Q: What does DFT (r2SCAN) give for interstitial Ru in ZrO2 in Pca21 (remark: this charge state isn't settled)?
A: The minimum Ru–O interatomic distance in charge state +5 is 1.90 Å, the minimum Ru–O interatomic distance in charge state +4 is 1.91 Å, the minimum Ru–O interatomic distance in charge state +3 is 1.96 Å, the minimum Ru–O interatomic distance in charge state +2 is 2.02 Å, the minimum Ru–O interatomic distance in charge state 0 is 2.03 Å and the minimum Ru–O interatomic distance in charge state -2 is 2.01 Å.